First-principles data

Compound	Space group	System	Theory	Result	experimental value
SnSi	Pmma	(010)-plane biaxial strain: -3%	RPBE	DOS near E$_F$ (about ±0.2 eV) 0.166 states/eV per atom	-
Ta$_2$O$_5$	I4/mmm	under an applied pressure of 6 GPa	DFT (PBEsol)	a 5.225 Å; lattice parameter c 9.315 Å; ρ 5.770 g/cm^3; average distance from each atom to its closest neighbor 1.885 Å; d$_{min}$(O–first shell) 1.857 Å; longest O–X distance (X = first-shell neighbor) 1.907 Å	Ta2O5 (phase not stated) at ambient pressure: density = 8.24 g/cm³